Calculated properties

| Compound | Symmetry | System | Method | Bulk modulus B0 [GPa] | lab value |
|---|---|---|---|---|---|
| hexagonal Nb4AlC2P | P-6m2 | - | PET-MAD-S 1.6 (machine-learned potential) | 189 | - |
| trigonal Ag2ScAlO4 | P-3m1 | (1,1) superlattice | PET-OMat-S+D3(BJ) (machine-learned potential) | 139 | - |
| monoclinic Cu2InScO4 | C2/m | - | PET-OMAD-S (machine-learned potential) | 138 | - |
| monoclinic NbMoSi4 | C2/m | - | GGA-PBEsol | 200 | - |
| monoclinic Cu2CdSnSeTe3 | Cm | - | GGA-PBEsol | 54 | - |
| rhombohedral NaLaIn2Cl6 | R3 | - | GGA-PBEsol | 16 | - |
| hexagonal ZrAuZn4 | P6/mmm | - | HSE | 106 | - |
| Ga3VO7 | R3m | - | PET-OMat-S (machine-learned potential) | 128 | - |
| tetragonal NbPd5Zn | P4/mmm | - | HSE | 160 | - |
| trigonal Sn2GeSi | P3m1 | - | PET-MAD-S 1.6 (machine-learned potential) | 53 | - |
| monoclinic IrSnSe4 | C2/m | - | HSE06+D3(BJ) | 62 | - |
| Sc4Se3S | Pm-3m | - | GGA-PBEsol | 95 | - |
| tetragonal NbSiC | P4/nmm | - | GGA-PBEsol | 202 | - |
| trigonal CoPdAg2In | P3m1 | - | PET-OMat-S (machine-learned potential) | 88 | - |
| monoclinic AlScGe2O7 | C2 | - | MACE-MPA-0+D3(BJ) (machine-learned potential) | 155 | - |
| tetragonal Sc3RhIn2 | P4/mmm | - | HSE | 86 | - |
| orthorhombic KRb3Pd2H4 | Amm2 | - | GGA-PBEsol | 17 | - |
| orthorhombic ZrTiCu | Imma | - | GGA-PBEsol | 122 | - |
| hexagonal BaAg2Al3 | P6/mmm | - | GGA-PBEsol | 71 | - |
| trigonal Ti3MoAl2 | P-3m1 | - | HSE | 153 | - |
| monoclinic Te | C2 | - | GGA-PBEsol | 37 | Te (trigonal, P3121): bulk modulus 22 GPa |
| tetragonal MgYAgAu | I4/mmm | - | HSEsol | 79 | - |
| Ba2ZnO2Br2 | C2/m | - | MACE-MPA-0 (machine-learned potential) | 31 | - |
| rhombohedral In3Ga2Tl2P7 | R3m | - | GGA-PBEsol | 66 | - |
| cubic RuPt3 | Pm-3m | - | GGA-PBEsol | 303 | - |
| orthorhombic Ta3VWCr | Imm2 | - | SevenNet-0 (machine-learned potential) | 210 | - |
| In3Al2P2Sb3 | R3m | - | DFT-LDA | 57 | - |
| orthorhombic TiPt2 | Cmcm | - | EAM (force field) | 208 | - |
| trigonal Hf2Zr2CN3 | P3m1 | - | SevenNet-l3i5 (machine-learned potential) | 248 | - |
| CaRu2Sb2 | I4/mmm | - | HSE | 106 | - |
| monoclinic LiHg2TlSe2S2 | C2 | - | optB88-vdW | 37 | - |
| monoclinic InGaAl2P2Sb2 | P2 | - | PBEsol+D3(BJ)+SOC | 67 | - |